{"compound": "TiTaNb2N4", "space_group": "No. 156", "method": "PET-MAD-S 1.6 (machine-learned potential)", "C44 [GPa]": 175.5}
{"compound": "SiO2", "space_group": "No. 180", "system": "under uniaxial strain of +1.5% in the [1-100] direction, other dimensions fixed", "method": "MACE-MPA-0 (machine-learned potential)", "energy difference ΔE with respect to the unstrained lattice [meV/atom]": 1.992, "uniaxial tensile stress (negative in compression) [GPa]": 3.031}
{"compound": "Cd3Hg2Te5", "space_group": "No. 160", "system": "+2% (100) biaxial strain", "method": "MACE-MPA-0 (machine-learned potential)", "energy difference ΔE with respect to the unstrained lattice [meV/atom]": 5.644, "average in-plane stress (tensile positive) [GPa]": 1.220}
{"compound": "Ge2CO6", "space_group": "No. 5", "method": "r2SCAN", "electron effective mass [m_0]": 0.52}
{"compound": "Mg2CdCaTe4", "space_group": "No. 8", "method": "SCAN", "remark": "doubtful: it includes the strain energy of another functional's geometry", "formation energy from the elements [eV per atom]": -0.98}
{"compound": "GaAl6As5Sb2", "space_group": "R3m", "system": "+1.6% biaxial strain in the (0001) plane, other dimensions held", "method": "PBEsol", "energy difference ΔE with respect to the unstrained lattice [meV/atom]": 5.880, "average in-plane stress (tensile positive) [GPa]": 2.342}
{"compound": "GaAlSb2", "space_group": "No. 115", "method": "r2SCAN", "volume per atom [Å3/atom]": 29.1}
{"compound": "YScIn2N4", "space_group": "No. 5", "method": "RPBE", "remark": "doubtful: it includes the strain energy of another functional's geometry", "energy relative to the Pmm2 ordering with 46% unlike pairs [meV/atom]": 7.966}
{"compound": "InB2N3", "space_group": "P63/mcm", "method": "HSE06@PBE", "computed bandgap [eV]": 3.42}
{"compound": "AlBN2", "space_group": "No. 156", "method": "AM05", "direction-averaged hole mass mh (harmonic mean) [m_0]": 0.843}
{"compound": "ScTi4TaGa8", "space_group": "No. 12", "system": "-2% uniaxial deformation along [001]", "method": "PBE", "distance from Ti to its farthest first-shell neighbor [Å]": 2.756, "average lateral strain [%]": 0.554}
{"compound": "Pb3Ge7", "space_group": "Cm", "method": "optB88-vdW", "volume per atom [Å3/atom]": 29.7}
{"compound": "CdHgTe2", "space_group": "No. 156", "system": "(0001) biaxial strain, ε∥ = +2%, ε⊥ = 0", "method": "Stillinger-Weber (force field)", "energy difference ΔE with respect to the unstrained lattice [meV/atom]": 8.100, "average in-plane stress (tensile positive) [GPa]": 1.859}
{"compound": "InBNSb", "space_group": "P3m1", "method": "PBEsol", "remark": "without LO-TO splitting", "maximum zone-center phonon frequency (no LO-TO splitting) [1/cm]": 855}
{"compound": "Pb2HfZrO6", "space_group": "No. 123", "method": "SevenNet-0 (machine-learned potential)", "formation energy from the elements [eV per atom]": -2.49}
{"compound": "chalcopyrite-type ZnSnSb2", "method": "SevenNet-0 (machine-learned potential)", "volume per atom [Å3/atom]": 32.6}
{"compound": "Nb2O5", "space_group": "Pmm2", "system": "-1.6% biaxial strain in the (010) plane", "method": "PBE", "computed lowest direct bandgap [eV]": 2.067, "measured": "unstrained Nb2O5 (orthorhombic, Pbam): band gap = 3.5 eV"}
{"compound": "half-Heusler ZrCoBi", "system": "+1.5% uniaxial deformation along [110]", "method": "PET-OMAD-S (machine-learned potential)", "remark": "without LO-TO splitting", "maximum zone-center phonon frequency (no LO-TO splitting) [1/cm]": 220}
{"compound": "YLuTa2O8", "space_group": "No. 3", "method": "r2SCAN", "electron effective mass [m_0]": 1.87}
{"compound": "marshite (CuI)", "method": "PBEsol+D3", "electron effective mass [m_0]": 0.16, "measured": "electron mass = 0.3 m_e (γ, zincblende)"}
{"compound": "PrTiO2S", "space_group": "No. 123", "method": "LAK", "remark": "not the ground state; doubtful: it includes the strain energy of another functional's geometry", "formation energy from the elements [eV per atom]": -2.86}
{"compound": "Co2Ni2Al3", "space_group": "No. 166", "method": "PW91", "remark": "doubtful: it includes the strain energy of another functional's geometry", "formation energy from the elements [eV per atom]": -0.09}
{"compound": "InAuCuSn", "space_group": "No. 156", "method": "PBEsol", "basal-plane resistivity scaling figure of merit (ρ0λ) [10⁻¹⁶ Ω m²]": 9.595, "ρ × λ parallel to the c axis [10⁻¹⁶ Ω m²]": 13.03}
{"compound": "TeSe5", "space_group": "C2", "system": "+1.5% biaxial strain in the (010) plane", "method": "PBEsol", "distance from Se to its farthest first-shell neighbor [Å]": 2.672, "relative change in the (010) interplanar spacing [%]": -1.433}